According to ωB97X-D3(BJ), gaseous CHF2Cl⁺ (doublet, cation of: chlorodifluoromethane) has a Hirshfeld ρs per F atom of 0.00 and a spin population (Hirshfeld) of the chlorine atom of 1.00. At the ωB97X-D3(BJ) level, gaseous CF3SO3H⁺ (doublet, cation of: trifluoromethanesulfonic acid) shows a Hirshfeld ρs per F atom of 0.08, a spin population (Hirshfeld) of the carbon atom of 0.23, a spin population (Hirshfeld) of the sulfur atom of 0.17, a Hirshfeld spin population of the OH fragment of 0.06, a lowest Hirshfeld spin population on one O atom that bears no H of 0.14 and a highest Hirshfeld spin population on one O atom that bears no H of 0.17.